Nb2ZnAl3 (space group P63/mmc) was studied in HSE, where its calculated VBM–CBM gap equals 0.00 eV.
The (001) surface of MoMg₃N₃ (space group Cmcm) (film thickness 6.7 Å) was studied in HSE, where its calculated VBM–CBM gap equals 0.00 eV.
The (100) surface of ZnCaAs (space group C2/m) (film thickness 9.8 Å) was studied in HSE, where its calculated VBM–CBM gap equals 0.00 eV.
Within HSE, CdHgS2 (space group Cmmm) is found to have a calculated VBM–CBM gap of 1.03 eV.
Ni₄WMoSi₆ (space group Pm) was studied in HSE12s, where its calculated VBM–CBM gap equals 0.00 eV.
Within r2SCAN+rVV10, the (112̄0) surface of KNCO (space group R3m) (film thickness 10.4 Å) is found to have a calculated VBM–CBM gap of 4.77 eV.
The (101) surface of Nb₃B₂ (space group P4/mbm) (film thickness 4.3 Å) was studied in HSE, where its calculated VBM–CBM gap equals 0.00 eV. As measured, bulk Nb3B2 (P4/mbm) has a band gap of 0 eV (metallic, no gap).
The (100) surface of In₃Pd₂Ca₂ (space group C2/m) (film thickness 9.5 Å) was studied in r2SCAN+D3(BJ)-ATM, where its calculated VBM–CBM gap equals 0.00 eV.
In₂CS (space group P4̄m2) was studied in MS2, where its calculated VBM–CBM gap equals 0.52 eV.
K₂N₂Cl (space group C2/m) was studied in HSE, where its calculated VBM–CBM gap equals 0.00 eV.
A film with its surfaces parallel to the (110) planes of PtCo₂ (~7 Å thick ({100} of the parent cubic lattice), outermost Co replaced by Ni) was studied in HSE, where its calculated VBM–CBM gap equals 0.00 eV.
Within HLE17, SnCuSb₂ (space group I4̄2d) is found to have a calculated VBM–CBM gap of 0.00 eV.
Within HSEsol, the (111) surface of Nb (space group Fd3̄m) (film thickness 15.4 Å) is found to have a calculated VBM–CBM gap of 0.00 eV. Experimentally, bulk Nb (phase not stated) has a band gap of 0 eV (a metal, no gap).
Within vdW-DF2, the (110) surface of ordered Mg₀.₈Zn₀.₂Cu (space group P4/mmm) (film thickness 6.5 Å) is found to have a calculated VBM–CBM gap of 0.00 eV.
Within GGA-PBEsol, the (110) surface of NbCoCuIn (space group F-43m) (8.7 Å film) is found to have a calculated VBM–CBM gap of 0.00 eV.
Within HSE, Nb₂SnBaO₈ (space group C2/m) is found to have a calculated VBM–CBM gap of 5.91 eV.
Within HSE, the (001) surface of Pt3Si (space group Pnma) (11.0 Å film) is found to have a calculated VBM–CBM gap of 0.00 eV.
The (110) surface of chalcopyrite In₀.₅Ga₀.₅Sb (film thickness 8.9 Å) was studied in HSE03, where its calculated VBM–CBM gap equals 1.06 eV. Experiment gives bulk In0.5Ga0.5Sb (alloy, F-43m) a band gap of 0.34 eV.
Within HSE, the (101̄0) surface of HfMgAs₂ (space group R3̄m) (film thickness 4.4 Å) is found to have a calculated VBM–CBM gap of 0.00 eV.
The (010) surface of Sb4SeTe5 (space group Imm2) (12.3 Å film) was studied in HSE, where its calculated VBM–CBM gap equals 0.21 eV.
Within GGA-PBEsol, the (100) surface of Ga5PAs4 (space group Imm2) (7.9 Å film) is found to have a calculated VBM–CBM gap of 0.96 eV. In the lab, bulk GaP0.2As0.8 (alloy, F-43m) shows a band gap of 1.65 eV (300 K, direct, electroreflectance).
Al₂Sr₃As₄ (space group C2/m) was studied in r²SCAN, where its calculated VBM–CBM gap equals 0.48 eV.
Within optPBE-vdW, the (100) surface of Ni₆PdPt₂ (space group P4₂/mnm) (film thickness 7.7 Å) is found to have a calculated VBM–CBM gap of 0.00 eV.
Co₈Si (space group I4/mmm) was studied in PBEsol+DMFT, where its calculated VBM–CBM gap equals 0.00 eV.